Calculated properties

an O vacancy in amorphous In-Ga-Zn oxide (In:Ga:Zn = 3:1:2), 168-atom sample no. 5; HSE06 (relaxed in HSE06) + transition-state theory with r2SCAN prefactors (remark: a learned potential made the glass; not checked against measurements; the highest saddle's energy is only estimated); lg(D / cm² s⁻¹) at 100 °C, Fermi level at EC, with trapping at charge 0 -15.6; lg(D / cm² s⁻¹) at 200 °C, Fermi level at EC, with trapping at charge 0 -12.5; lg(D / cm² s⁻¹) at 300 °C, Fermi level at EC, with trapping at charge 0 -10.5